Simulation summary

When a surface O atom (bonded to H and Si, and to Mg of the adsorbate; level with the adsorbate-free surface's top heavy atom; one of 2 alike) beside intact adsorbed MgCp2 on amorphous SiO2 with 4.1 OH per nm² (coverage 0.69 per nm²) is calculated with r²SCAN+rVV10 (remark: one small patch, and a learned potential made the glass; the surface is metastable, as it has a lower form; partly dissociated, with a bond stretched by over 18%), the bond distance R(O–H) is 1.01 angstrom, the bond distance R(O–Si) is 1.61 angstrom and the O–Mg(ads) bond length is 2.04 angstrom.
When a surface O atom (bonded to H and 2 Al, and to Ru of the adsorbate; donating 2 H bonds to O; level with the adsorbate-free surface's top heavy atom; one of 2 alike) beside the adsorbed product of the step O-H* + Ru(EtCp)2 → O-Ru(EtCp)* + EtCpH on hydroxylated α-Al2O3(0001), with 15.3 bridging OH per nm² (coverage 0.73 per nm²) is calculated with r²SCAN+rVV10 (remark: the product may have lower forms), the bond distance R(O–H) is 0.98 angstrom, the smallest bonded O–Al distance is 1.85 angstrom, the longest O–Al bond is 1.98 angstrom, the O–Ru(ads) bond length is 2.25 angstrom and the shortest H···acceptor distance for H-bonds donated to O is 2.03 angstrom.